First-principles data

r²SCAN+rVV10 predicts that CoMnY2 (R3m) has a magnetization M of 0.00 μ_B/atom. r²SCAN+rVV10 predicts that Cl4I2PaTl2 (C2/m) has a magnetization M of 0.11 μ_B/atom. r²SCAN+U predicts that Br7In3U (P1) has a magnetization M of 0.18 μ_B/atom. r²SCAN+U gives Li3Ni2O6Pt (C2/m) a magnetization M of 0.25 μ_B/atom.